Q: What does GGA-PBEsol give for GaIn₂YN₄ [P4̄2m, No. 111] (keeping the YScIn₂N₄ lattice)?
A: The frequency of the lowest Γ-point optical mode (negative values denote imaginary frequencies) is 118.5 1/cm.

Task: estimate the GGA-PBEsol result for Cu₈NbTaTi₂ [C2/m, No. 12].
Answer: atomic volume 13 Å3/atom

Task: estimate the HSE result for In₂Pd₃ [I4/mmm, No. 139].
Answer: frequency of the lowest Γ-point optical mode (negative values denote imaginary frequencies) 84.16 1/cm

Task: estimate the GGA-PBEsol result for AlZnPdRh [P4mm, No. 99].
Answer: formation energy per atom -0.8 eV/atom